Simulation summary

Compound  Space group  Case  Theory  Remark  Result
Hf2SnSe6  P-3m1  -  GW (G₀W₀@PBEsol)  -  calculated band gap 0.87 eV
GeSi2N4  Pm  -2.25% biaxial strain in the (010) plane  DFT (PBE)  doubtful  E(ε) − E(0) 17.76 meV/atom